Computed values

At the PET-MAD-S 1.6 (machine-learned potential) level, NbMo2Al [Ama2] shows a bulk modulus of 177 GPa.